DFT results

W(110)–monoclinic HfO₂(010)–W(110) junction with O added at an areal density of 5.6 nm⁻², added Cl atom (bonded to 2 W at 2.57 to 2.58 Å and 2 Hf at 2.74 to 2.96 Å; 2.1 Å into the monoclinic HfO2(010) from the electrode's outer plane) at Cl on O's site (2.1 Å into the monoclinic HfO2(010) from the electrode's outer plane) in a stack by LAK ΔSCF on r2SCAN geometries (remark: atoms' shifts narrowly missed their lab check; one small model of the interface; includes a wider rearrangement of the stack; atoms move off their sites; the oxide's binding energies are probably too high) => Cl 2p3/2 core-level binding energy referenced to E_F and calibrated against one experimental peak 200.00 eV
clean (111) surface of iridium, Cl atom (bonded to Mo, and to Ir of the surface; Cl-Mo 2.82 Å, Cl-surface Ir 2.36 Å) of intact adsorbed MoOCl4, adsorbed at an areal density of 0.98/nm² by PBEsol ΔSCF on r2SCAN+rVV10 geometries (remark: its lab check passed, but had no case like this; partly dissociated, with a bond stretched by over 18%; at best metastable, as a reacted form is lower) => Cl 2p3/2 core-level binding energy relative to E_F (calibrated against one experimental peak) 197.71 eV
(2×2)-O/Ru(0001) (0.25 ML, hcp hollow), Cl atom (in Cl4Mo; bonded to Mo, and to Ru of the surface; one of 3 alike) of reacted MoCl5 (split into Cl4Mo (on Ru) and Cl (on Ru)), adsorbed at an areal density of 0.99/nm² by PBEsol ΔSCF on r2SCAN+rVV10 geometries (remark: its lab check passed, but had no case like this; other products may be lower) => Cl 2p3/2 core-level binding energy relative to E_F (calibrated against one experimental peak) 198.62 eV
amorphous SiO₂ with 4.1 OH groups/nm², Cl atom (in Cl3Ta; bonded to Ta; accepting an H bond from O; Cl-Ta 2.33 Å; one of 2 alike) of the adsorbed product of the step O-H* + O-TaCl4* → (O)2TaCl3* + HCl (earlier: TaCl5 binds at O-H and loses Cl as HCl), adsorbed at an areal density of 0.69/nm² by r2SCAN ΔSCF on r2SCAN+rVV10 geometries (remark: its lab check passed, but had no case like this; one small patch, and a learned potential made the glass; the surface is metastable, as it has a lower form; the product may have lower forms) => Cl 2p3/2 XPS peak position on a binding-energy scale zeroed at the adsorbate-free surface's vacuum level and calibrated with one measured line 205.50 eV